CaI2(0001)/Sr2NI(10-14) stack by r2SCAN+rVV10 => work of separation 0.223 J/m², shortest distance across 3.56 Å, interface dipole -0.265 eV
RbNdSe2(0001)/rhombohedral Ga2O3(0001) stack by r2SCAN+rVV10 => work of separation 0.453 J/m², shortest distance across 2.58 Å, interface dipole -2.99 eV